At the PBE+D3(BJ) level, the (111) L12 AuCu$_{3}$ surface (10.9 Å slab) shows a work function Φ of 4.85 eV.